DFT results

When trigonal ordered Mg₀.₁₂₅Zn₀.₈₇₅O in P3m1 is calculated with r²SCAN, the shear modulus μ is 43 GPa and the modulus of elasticity is 117 GPa.

We ran r²SCAN on TiFe4Co4 in I4/mmm and found that its volume per atom is 11.8 Å3/atom.

We ran an optimally tuned hybrid with spin-orbit coupling on triclinic As₁₂SeS₈ in P1̄ and found that its computed band gap is 3.25 eV.

When beta-MgMoO4 in C2/m is calculated with r²SCAN, the shear modulus μ is 34 GPa and the modulus of elasticity is 92 GPa.

We ran r²SCAN on Zr2NiRuSi2 in Pmc21 and found that its volume per atom is 15.5 Å3/atom.

We ran r²SCAN on the (100) surface of Sc6Ni5 in Immm (no spin) and found that its surface energy per unit area is 1.42 J/m^2.

We ran r²SCAN+rVV10 on monoclinic Mg₃Si₂B₁₄ in Pm and found that its compression modulus is 138 GPa.

We ran r²SCAN on stannite-type copper zinc silicon selenide and found that its formation enthalpy is -0.49 eV atom⁻¹.

We ran r²SCAN on the (02-21) surface of CaTiO3 in R3c and found that its surface energy per unit area is 1.33 J/m^2.

We ran r²SCAN+U on triclinic V₃InMg₄P₁₆O₄₈ in P1̄ and found that its volume per atom is 12.4 Å3/atom.

We ran r²SCAN+rVV10 on tetragonal Zn₃Na₆Si₃Se₈S₄ in I4̄2m and found that its ρ is 3.83 g/cm^3, its decomposition energy ΔEd (compound minus competing phases) is 40 meV/atom and its atomisation energy per atom is 3.49 eV atom⁻¹.

When a neutral V_Cu center in orthorhombic CuCaNaSi in Pmn2₁ is calculated with r²SCAN, the total magnetic moment difference (cell with one vacancy minus perfect cell) is 0.00 Bohr magnetons.

When orthorhombic Ta₂BC in Cmcm is calculated with r²SCAN, the ρ is 14.11 g/cm^3, the decomposition energy ΔEd (compound minus competing phases) is 46 meV/atom, the atomisation energy per atom is 8.17 eV atom⁻¹ and the DOS at EF is 0.33 per eV per atom.

We ran r²SCAN on the monoclinic AlPd₂Ge (102̄) surface in P2₁ and found that its surface energy per unit area is 0.98 J/m^2.

We ran r²SCAN on the tetragonal Pt₂NiFe (101) surface in P4/mmm and found that its work function φ is 4.79 eV.

When Cr18Si5O33(CH3)5(BO3) in R3 is calculated with r²SCAN+U+rVV10, the compression modulus is 39 GPa.